Calculated properties

At the r²SCAN+rVV10 level, the point defect V(Al)^{×} in Ga2Al2PAs3 [Fmm2] (40-atom cell, from the pure elements) shows an E_form of 4.75 eV.
At the WC level, the LiBaP (11-20) surface [P63/mmc] (9.0 Å film) shows a valence band maximum below the vacuum level of 2.89 eV.
According to r2SCAN meta-GGA, chalcopyrite ZnSiAs2 (remark: doubtful) has a me* of 0.35 m0.
At the GGA-PBEsol level, the point defect S(O) (2-fold site) in Rb3NaW2O8 [P-3m1] (1 in 24) shows a substitution energy E_sub of 2.43 eV.